Simulation summary

1. wurtzite AlN [P63mc], B on Al's site next to a vacancy of N, charge 0, spin 1/2, about Cs symmetry, nucleus: Al with 3 N at 1.90 to 1.92 Å, 3.34 Å from the atom with the most spin, mean of 2 alike: r²SCAN on HSE06 geometries ²⁷Al CQ 5.37 MHz, integrated spin magnetization in the atom's Voronoi volume 0.046 electrons